First-principles data

[optB88-vdW//rev-vdW-DF2] Ti(CH3)Cl3 adsorbed on the TiSi2 (131) facet terminated by silicon and titanium (C54 structure, a axis shortest, c axis longest) (remark: the same calculation in rev-vdW-DF2 missed its lab check on binding energies; some starts fell apart, so it may be short-lived): adsorption free energy in the harmonic approximation at 200 °C and 10 Pa = -1.66 eV, adsorption free energy in the harmonic approximation at 300 °C and 10 Pa = -1.37 eV, adsorption free energy in the harmonic approximation at 400 °C and 10 Pa = -1.08 eV
[optB88-vdW//rev-vdW-DF2] SiH2Br2 on the (321) surface of molybdenum (remark: the same calculation in rev-vdW-DF2 missed its lab check on binding energies; some starts fell apart, so it may be short-lived): adsorption free energy in the harmonic approximation at 200 °C and 10 Pa = 0.16 eV, adsorption free energy in the harmonic approximation at 300 °C and 10 Pa = 0.40 eV, adsorption free energy in the harmonic approximation at 400 °C and 10 Pa = 0.65 eV
[RPBE//rev-vdW-DF2] Al/Ni-terminated NiAl(110) with adsorbed AlH2(CH2CHCH2) (remark: the same calculation in rev-vdW-DF2 missed its lab check on binding energies): adsorption free energy in the harmonic approximation at 200 °C and 10 Pa = 0.06 eV, adsorption free energy in the harmonic approximation at 300 °C and 10 Pa = 0.34 eV, adsorption free energy in the harmonic approximation at 400 °C and 10 Pa = 0.60 eV
[optB88-vdW//rev-vdW-DF2] Mo/N-terminated β-Mo2N(001) with adsorbed CH3NCH2 (remark: the same calculation in rev-vdW-DF2 missed its lab check on binding energies): adsorption free energy in the harmonic approximation at 200 °C and 10 Pa = -1.11 eV, adsorption free energy in the harmonic approximation at 300 °C and 10 Pa = -0.84 eV, adsorption free energy in the harmonic approximation at 400 °C and 10 Pa = -0.56 eV
[rev-vdW-DF2] CH3CHCH2 adspecies on the Si termination of NbSi2(10-12) (remark: this method missed its lab check on binding energies): adsorption free energy in the harmonic approximation at 200 °C and 10 Pa = 0.26 eV, adsorption free energy in the harmonic approximation at 300 °C and 10 Pa = 0.54 eV, adsorption free energy in the harmonic approximation at 400 °C and 10 Pa = 0.81 eV
[optB88-vdW//rev-vdW-DF2] Ir(EtCp)(CO)2 adsorbed on Ir(111) (remark: the same calculation in rev-vdW-DF2 missed its lab check on binding energies): adsorption free energy in the harmonic approximation at 200 °C and 10 Pa = -2.10 eV, adsorption free energy in the harmonic approximation at 300 °C and 10 Pa = -1.78 eV, adsorption free energy in the harmonic approximation at 400 °C and 10 Pa = -1.47 eV
[optB88-vdW//rev-vdW-DF2] CH3CH(CH3)NCH2 adsorbed on Si-terminated CoSi2(111) (remark: the same calculation in rev-vdW-DF2 missed its lab check on binding energies): adsorption free energy in the harmonic approximation at 200 °C and 10 Pa = -0.05 eV, adsorption free energy in the harmonic approximation at 300 °C and 10 Pa = 0.24 eV, adsorption free energy in the harmonic approximation at 400 °C and 10 Pa = 0.53 eV
[r2SCAN+rVV10//rev-vdW-DF2] CH3OH on the (0001) surface of ruthenium (remark: the same calculation in rev-vdW-DF2 missed its lab check on binding energies): adsorption free energy in the harmonic approximation at 200 °C and 10 Pa = 0.26 eV, adsorption free energy in the harmonic approximation at 300 °C and 10 Pa = 0.49 eV, adsorption free energy in the harmonic approximation at 400 °C and 10 Pa = 0.72 eV
[r2SCAN+rVV10//rev-vdW-DF2] iodine adatom on the (111) face of Al3Sc with both aluminum and scandium in the terminating layer (remark: the same calculation in rev-vdW-DF2 missed its lab check on binding energies): adsorption free energy in the harmonic approximation at 200 °C and 10 Pa = -2.12 eV, adsorption free energy in the harmonic approximation at 300 °C and 10 Pa = -1.92 eV, adsorption free energy in the harmonic approximation at 400 °C and 10 Pa = -1.72 eV
[rev-vdW-DF2] atomically adsorbed chlorine on the silicon-terminated (210) face of HfSi (indexed with b < c < a) (remark: this method missed its lab check on binding energies): adsorption free energy in the harmonic approximation at 200 °C and 10 Pa = -3.07 eV, adsorption free energy in the harmonic approximation at 300 °C and 10 Pa = -2.87 eV, adsorption free energy in the harmonic approximation at 400 °C and 10 Pa = -2.67 eV
[r2SCAN+rVV10//rev-vdW-DF2] HI on the (110) surface of tungsten (remark: the same calculation in rev-vdW-DF2 missed its lab check on binding energies): adsorption free energy in the harmonic approximation at 200 °C and 10 Pa = 0.10 eV, adsorption free energy in the harmonic approximation at 300 °C and 10 Pa = 0.33 eV, adsorption free energy in the harmonic approximation at 400 °C and 10 Pa = 0.55 eV
[rev-vdW-DF2] Al(CH3CH(CH2)CH3)3* on Al-terminated Al3Ta(110) (remark: this method missed its lab check on binding energies; some starts fell apart, so it may be short-lived): adsorption free energy in the harmonic approximation at 200 °C and 10 Pa = 0.30 eV, adsorption free energy in the harmonic approximation at 300 °C and 10 Pa = 0.60 eV, adsorption free energy in the harmonic approximation at 400 °C and 10 Pa = 0.90 eV